Calculated properties

Calculations on Cu2 Hg1 S1 Se3 Si1 in Cm, No. 8 with optB88-vdW+U yield a calculated minimum direct band gap of 0.429 eV.

With DFT-LDA, we obtain for As2 Se1 Te2 in R-3m, No. 166 a calculated minimum direct band gap of 0.441 eV.